With ωB97M-V/SMD//B3LYP-D4, we obtain for H3PO4-promoted hydrolytic cleavage of the Si–N bond of Si(OSiH3)(NH2)2-NHSiH3 (a cluster representing silicon oxynitride) in water (3 further explicit waters, etchant at 1 mol/L, associative path) (remark: this method missed its lab check; in ωB97M-V/SMD it lies below a neighboring minimum, so is no barrier from that side) a ΔG‡ of TS4 (H transfer) measured from the separated reactants at 25 °C of -40.1 kJ mol⁻¹.
Calculations on the cleavage of the Si-N bond in SiF3-NHSiH3 (Si3N4 cluster model) by aqueous HF in the presence of HCl (3 further explicit waters, etchant at 1 mol/L, its parts already together, associative path) with DLPNO-CCSD(T)/CBS//B3LYP-D4 plus ωB97M-V/SMD solvation (remark: this method missed its lab check) yield a G(TS4) − G(separated reactants) for Si–N cleavage with H transfer at 25 °C of 17.1 kJ mol⁻¹ and a Gibbs free energy change from the separated reactants to the product complex at 25 °C of -62.8 kJ mol⁻¹.
Calculations on the aqueous cleavage of the Si-N bond of SiF3-N(SiH3)2 (a cluster model of silicon nitride) by H2F3⁻ (3 further explicit waters, etchant at 1 mol/L, associative path) with PBE0-D3(BJ)/SMD//B3LYP-D4 (remark: this method missed its lab check; no saddle was found, so a constrained structure stands in for it) yield a free energy of the Si–N bond-breaking transition state TS4 relative to the isolated reactants at 25 °C of -39.4 kJ mol⁻¹.
Calculations on the Si–N bond-breaking reaction between H3PO4 and Si(NH2)2F-NH2 (silicon nitride in the cluster approximation) under aqueous conditions (3 further explicit waters, etchant at 1 mol/L, associative path) with ωB97M-V/SMD//B3LYP-D4 (remark: this method missed its lab check; in ωB97M-V/SMD it lies below a neighboring minimum, so is no barrier from that side) yield a ΔG‡ of TS4 (H transfer) measured from the separated reactants at 25 °C of -53.3 kJ mol⁻¹.